Computed values

Compound, Space group, System, Theory, Remark, Result
RuTaSi (010) surface, P21/m, 3.7 Å slab, MACE-MPA-0 (machine-learned potential), -, surface energy per unit area 2.35 J/m^2
Zn4Cu2Y3 (110) surface, C2/m, 7.9 Å slab, r²SCAN, -, density of states N(E) averaged over approximately EF ± 0.2 eV 0.844 states/eV per atom
Ni2RuSc5, I4/mcm, "neutral Ni vacancy, 32-atom supercell", r²SCAN, -, average outward movement of the atoms coordinating the defect site -0.142 Å; maximum atomic displacement in the host lattice 1.082 Å
Y6BS5, C2/m, -, HSE, -, density of states N(E) averaged over approximately EF ± 0.4 eV 0.291 states/eV per atom
GaAl11Ag6Pd6La6, Cmm2, -, GGA-PBEsol, -, density of states N(E) averaged over approximately EF ± 0.4 eV 0.663 states/eV per atom
Ba3SiS5, P-43m, -, r2SCAN+D3(BJ), doubtful, mh* (harmonic average over directions) 1.018 mₑ
L12 Al3Ti, -, "Si at the Al position, 1/48 substitution", r²SCAN, -, substitutional energy 0.50 eV
Sc4SbTeS3, Cm, -, HSE, -, formation energy -1.74 eV/atom
CoAsTe (001) surface, P213, 11.8 Å slab, GGA-PBEsol, -, surface energy per unit area 1.01 J/m^2
ordered Mg0.5Zn0.5Ag2SiS4, Amm2, -, GGA-PBEsol, doubtful, static εr 9.1
La6Sb2AsTe3, P-1, "neutral Te-on-Sb antisite, 36-atom supercell", LDA, -, density of states N(E) averaged over approximately EF ± 0.4 eV 0.422 states/eV per atom
FeB4, Pnnm, "Al substituting for B (6-fold site), 1 in 32", HSE, -, substitutional energy 2.78 eV
Ta2Ti2C3 (001) surface, C2/m, 15.5 Å slab, rMS-RPBEl, -, work function φ 3.03 eV
PdRh, -, "(11-20) surface slab, t ≈ 10 Å, outermost Pd atoms replaced with Li", HSE, -, work function φ 3.74 eV
BiSBr, P21/m, "neutral Bi vacancy, 24-atom cell, μi = μi(pure element)", MACE-MPA-0+D3(BJ) (machine-learned potential), -, formation energy 2.96 eV
Cu2SiSSe2, Cmc21, -, GGA-PBEsol, without LO-TO splitting, ω_max(Γ) 438 1/cm
In8As3Sb5, Cm, "S substituting for As (site 2 of 3), 1 in 9", PET-OMat-S (machine-learned potential), -, substitutional energy -0.34 eV
La4AsTe3 (10-10) surface, R-3m, 6.4 Å slab, HSE, -, work function φ 2.98 eV
AcMoGeO6, P312, "neutral H interstitial, 27-atom cell", HSE, -, net μ_spin per cell 4 μB; maximum local spin moment 1.605 μB
ordered Cs0.5K0.5MgSb0.75As0.25, I4mm, -, GGA-PBEsol, -, formation energy -0.61 eV/atom
GaTlSe2 (100) surface, I4/mcm, 11.9 Å slab, MS1, -, ionisation energy 5.88 eV
InAgSe2 (11-20) surface, R-3m, 3.9 Å slab, HSE, doubtful: it includes the strain energy of another functional's geometry, surface energy per unit area 0.05 J/m^2
ordered TiTa0.5Nb1.5 (001) surface, P-1, 13.8 Å slab, HSE, -, computed E_gap 0.00 eV
Au2MgCaBa, I-4m2, "Ag at the Mg position, 1/5 substitution", HSE, -, density of states N(E) averaged over approximately EF ± 0.4 eV 0.503 states/eV per atom
Th7Te12, P-6, -, GGA-PBEsol, -, density of states N(E) averaged over approximately EF ± 0.4 eV 0.460 states/eV per atom
PdBi2, Pa-3, "neutral Bi vacancy, 24-atom supercell", r²SCAN, -, density of states N(E) averaged over approximately EF ± 0.4 eV 0.493 states/eV per atom
GaPt6Hf, P4/mmm, "neutral Pt vacancy (next to 4 Ga and 8 Pt), 32-atom supercell", rMS-RPBEl, -, density of states N(E) averaged over approximately EF ± 0.4 eV 0.458 states/eV per atom
Rh2ScSi (100) surface, I4/mmm, 6.2 Å slab, r²SCAN, -, work function φ 4.10 eV
H6AsNO4, I-42d, "S at the N position, 1/4 substitution", HSE, doubtful: the cell's symmetry or starting geometry may have kept it from a lower structure, computed widest DOS gap near the Fermi level EF 1.976 eV; computed electronic gap between occupied and empty levels 1.440 eV; maximum local spin moment 0.162 μB
Co8TaTi3, P-4m2, "Fe at the Co position (site 1 of 2), 6.25% Fe doping", GGA-PBEsol, -, lattice constant a 4.652 Å; unit-cell edge length c 6.578 Å; mean dopant–neighbour distance over the 6 closest atoms 2.311 Å; relative change in volume per atom 0.142 %
Cd3S2Te, Fdd2, -, GGA-PBEsol, -, formation energy -0.53 eV/atom
ordered Mg0.5Cd0.5S0.5Se0.5, Pmc21, "Sb at the Se position, 1/8 substitution", HSE, -, computed widest DOS gap near the Fermi level EF 1.196 eV; computed electronic gap between occupied and empty levels 1.196 eV; net μ_spin per cell 1 μB; maximum local spin moment 0.376 μB